Computed values

- glassy InGaZnO₄, In atom (neighbours O at 2.02, 2.10, 2.11 and 2.12 Å; nearest metal Ga at 3.15 Å; 2.68 Å from the defect) at interstitial H (charge 0; as H on metal; nearest metals Zn at 1.7 Å, In at 2.1 Å, In at 2.7 Å, In at 3.1 Å and Ga at 3.3 Å): HSE06 on r2SCAN geometries (remark: a learned potential made the glass; the structure isn't a minimum in HSE06; this method's Ga and In couplings were 30 to 70% too small in two measured radicals; the isotropic part lacks core polarization; this form is never the stable one in HSE06) isotropic ¹¹⁵In hyperfine coupling -84.4 MHz, principal ¹¹⁵In hyperfine value (smallest in size) -81.7 MHz, principal ¹¹⁵In hyperfine value (middle in size) -83.0 MHz, principal ¹¹⁵In hyperfine value (largest in size) -88.4 MHz